Computed values

Y$_{3}$IrO$_{7}$ (P2$_{1}$/m) | r²SCAN (remark: has imaginary modes; without LO-TO splitting) | top zone-centre optical mode: 774 cm-1
HgSnS (P2$_{1}$/m), mobile electrons | r2SCAN+SOC (remark: The undoped crystal's own electrons and holes change the coefficient by 10 μV/K or more up to 10²⁰ per cm³ at 300 K, up to 10²⁰ at 600 K and up to 10²⁰ at 900 K, and the second set's often at heavier doping and lower temperature too. Those values, of which some even have their sign reversed, hang on the overlap, and on giving electrons and holes the same relaxation time. r2SCAN can close a real gap. HSE06 gives these bands no gap) | S (600 K, doping 1e+18 cm⁻³): 48 uV/K | S (600 K, doping 1e+19 cm⁻³): 43 uV/K | S (600 K, doping 1e+20 cm⁻³): -18 uV/K | S (600 K, doping 1e+21 cm⁻³): -71 uV/K
Cd(C$_{2}$H$_{6}$OS)$_{2}$(SCN)$_{2}$ (P$\bar{1}$), p-type transport | r2SCAN+SOC | S (300 K, doping 1e+18 cm⁻³): 719 uV/K | S (300 K, doping 1e+19 cm⁻³): 521 uV/K | S (300 K, doping 1e+20 cm⁻³): 324 uV/K | S (300 K, doping 1e+21 cm⁻³): 137 uV/K
antifluorite Mg$_{2}$Ge (Fm$\bar{3}$m) | r2SCAN+SOC (remark: The undoped crystal's own electrons and holes change the coefficient by 10 μV/K or more up to 10¹⁹ per cm³ at 600 K and up to 10²⁰ at 900 K, and the second set's often at heavier doping and lower temperature too. Those values, of which some even have their sign reversed, hang on the gap, and on giving electrons and holes the same relaxation time. r2SCAN usually makes a gap too narrow. HSE06 gives these bands a gap of 0.44 eV) | ratio of electrical conductivity to relaxation time at room temperature without doping: 0.0018 ×10¹⁸ per Ω m s | ratio of electrical conductivity to relaxation time at 600 K without doping: 0.21 ×10¹⁸ per Ω m s | ratio of electrical conductivity to relaxation time at 900 K without doping: 1.4 ×10¹⁸ per Ω m s
SrBiO$_{3}$ (R3), at 300 K | r²SCAN | median mean free path of heat-carrying phonons: 29 nm | κ-weighted median phonon speed: 2.2 km s⁻¹ | median lifetime of heat-carrying phonons: 11 ps
Li2CdSiO4 (Pmn21), holes | HSE06+SOC | S (900 K, doping 1e+18 cm⁻³): 842 uV/K | S (900 K, doping 1e+19 cm⁻³): 644 uV/K | S (900 K, doping 1e+20 cm⁻³): 446 uV/K | S (900 K, doping 1e+21 cm⁻³): 248 uV/K
K$_{2}$CdCr$_{2}$O$_{8}$·2H$_{2}$O (P$\bar{1}$) | r²SCAN | heat of formation: -1.68 eV atom⁻¹
Ag2HgGeTe3Se (Cm) | HSE06+SOC | undoped thermopower S at room temperature with relaxation time inversely proportional to the DOS: -572 uV/K | undoped thermopower S at 600 K with relaxation time inversely proportional to the DOS: -316 uV/K | undoped thermopower S at 900 K with relaxation time inversely proportional to the DOS: -218 uV/K
Ba4BiSbO (I4mm) | r2SCAN+SOC (remark: The undoped crystal's own electrons and holes change the coefficient by 10 μV/K or more up to 10¹⁹ per cm³ at 900 K, and the second set's often at heavier doping and lower temperature too. Those values hang on the gap, and on giving electrons and holes the same relaxation time. r2SCAN usually makes a gap too narrow. HSE06 gives these bands a gap of 0.70 eV) | undoped thermopower S at room temperature with relaxation time inversely proportional to the DOS: -157 uV/K | undoped thermopower S at 600 K with relaxation time inversely proportional to the DOS: -125 uV/K | undoped thermopower S at 900 K with relaxation time inversely proportional to the DOS: -99 uV/K
FeRuO$_{4}$ (I4$_{1}$md), at 600 K | r2SCAN+U | phonon frequency at which cumulative κ$_{lat}$ reaches 50% of the total: 87 cm-1 | phonon frequency at which cumulative κ$_{lat}$ reaches 90% of the total: 209 cm-1
CoPd8 (I4/mmm), Co 2p core level, reference: CoTe2, in space group 164 | r²SCAN | binding energy E$_{B}$ (E$_{F}$ = 0): 778.69 eV | binding energy shift ΔE$_{B}$: 0.63 eV | initial-state shift: 1.00 eV | final-state contribution to the core-level shift: -0.38 eV
CaBi$_{2}$MnO$_{6}$ (R3) | r2SCAN+U and HSE06 | ε$_{inf}$: 5.88 | vibrational part of the static dielectric constant: 31.8 | index of refraction: 2.42 | refractive index anisotropy (Δn): 0.071 | reflectivity below the band gap: 0.173 | α$_{el}$: 19.8 Å³ per formula unit
SrAg2SnSe4 (I222) | r2SCAN+rVV10 | averaged Ag self-IFC: 56 N/m | averaged Sr self-IFC: 36 N/m | averaged Sn self-IFC: 200 N/m | averaged Se self-IFC: 99 N/m
Ca$_{2}$MgAsP (Cmc2$_{1}$), mobile electrons | HSE06+SOC | S (600 K, doping 1e+18 cm⁻³): -504 uV/K | S (600 K, doping 1e+19 cm⁻³): -308 uV/K | S (600 K, doping 1e+20 cm⁻³): -138 uV/K | S (600 K, doping 1e+21 cm⁻³): -69 uV/K
K2ZnSiSe4 (Fddd), at 300 K | r2SCAN+rVV10 | median group speed of heat-carrying modes in the direction of poorest heat conduction: 0.97 km s⁻¹ | median phonon lifetime (heat-carrying modes, minimum-κ direction): 5.0 ps
Ge$_{3}$Sb$_{4}$O$_{12}$ (I$\bar{4}$3d) | r²SCAN (remark: signs depend on the cell's orientation) | piezoelectric matrix element d$_{14}$ (strain-charge form): -1.9 pC/N
alpha-CrPO4-type SrCo$_{2}$Fe(PO$_{4}$)$_{3}$ | r2SCAN+U | highest phonon frequency ω$_{max}$: 1172 cm-1 | maximum longitudinal phonon frequency at the Gamma point: 1167 cm-1 | average phonon frequency: 466 cm-1 | Debye temperature from the mean lattice vibrational frequency: 893 K | largest gap in the vibrational density of states (VDOS): 210 cm-1 | phonon zero-point energy E$_{ZP}$: 86.6 meV per atom
Ca$_{2}$SF$_{2}$ (P$\bar{3}$m1), at 600 K | r²SCAN | median mean free path of heat-carrying phonons: 5.7 nm | κ-weighted median phonon speed: 3.5 km s⁻¹ | median lifetime of heat-carrying phonons: 1.6 ps
K$_{3}$AcBi$_{2}$S$_{6}$ (C2/m) | r2SCAN+rVV10 | r.m.s. amplitude of vibration of potassium parallel to the a axis at 298 K: 0.135 Å | root mean square displacement (RMSD) of K along the crystallographic b axis at 298 K: 0.135 Å | root-mean-square displacement of potassium along the c axis at 298 K: 0.122 Å | r.m.s. amplitude of vibration of bismuth parallel to the a axis at 298 K: 0.109 Å | root mean square displacement (RMSD) of Bi along the crystallographic b axis at 298 K: 0.107 Å | root-mean-square displacement of bismuth along the c axis at 298 K: 0.117 Å
RbLi2(BH4)3 (P6222, #180), holes | HSE06+SOC | maximum S²σ/τ at room temperature: 4.9 ×10¹⁰ W/(m K² s) | maximum S²σ/τ at 600 K: 10 ×10¹⁰ W/(m K² s) | maximum S²σ/τ at 900 K: 15 ×10¹⁰ W/(m K² s)
CsAlH$_{4}$ (Pnma) | r²SCAN | highest phonon frequency ω$_{max}$: 1807 cm-1 | maximum longitudinal phonon frequency at the Gamma point: 1807 cm-1 | average phonon frequency: 679 cm-1 | Debye temperature from the mean lattice vibrational frequency: 1302 K | largest gap in the vibrational density of states (VDOS): 833 cm-1 | phonon zero-point energy E$_{ZP}$: 126.2 meV per atom
K2MnNb6Cl18 (R-3) | r2SCAN+U | average K vibrational frequency ω$_{av}$: 66 cm-1 | average Mn vibrational frequency ω$_{av}$: 129 cm-1 | average Nb vibrational frequency ω$_{av}$: 213 cm-1 | average Cl vibrational frequency ω$_{av}$: 196 cm-1
spinel CuInSnS$_{4}$ (Imma), mobile electrons | HSE06+SOC | S (600 K, doping 1e+18 cm⁻³): -528 uV/K | S (600 K, doping 1e+19 cm⁻³): -332 uV/K | S (600 K, doping 1e+20 cm⁻³): -153 uV/K | S (600 K, doping 1e+21 cm⁻³): -43 uV/K
cubic AlSb | r2SCAN+rVV10 | minimum aluminum–antimony bond distance d$_{min}$: 2.67 Å